First-principles data

r2SCAN meta-GGA run on IrAu8 (space group I4/mmm), (110) surface, 18.2 Å film finished: avg. NN distance rNN = 2.838 angstrom, extent of the slab's atomic coordinates along the surface normal = 16.22 angstrom, shortest interatomic distance = 2.812 angstrom
r2SCAN meta-GGA run on CoPdNi2 (space group P4/mmm, tetragonal), (110) slab, 9.1 Å film finished: avg. NN distance rNN = 2.430 angstrom, extent of the slab's atomic coordinates along the surface normal = 7.701 angstrom, shortest interatomic distance = 2.356 angstrom